DFT results

Formula  Method  Shortest distance to an W atom at the transition state of the lowest-barrier hop [Å]  Height h at the TS of the most favorable hop, above the top atom of the clean surface [Å]  net Bader charge at the saddle point of the lowest-energy hopping path [e]  abs(m_s) of the adatom from Hirshfeld partitioning, saddle point of the lowest-barrier hop [Bohr magnetons]
one Au atom adsorbed on the W(110) slab with an applied equibiaxial tensile strain of 1.5%  r²SCAN+rVV10  2.62  2.19  -0.52  0.00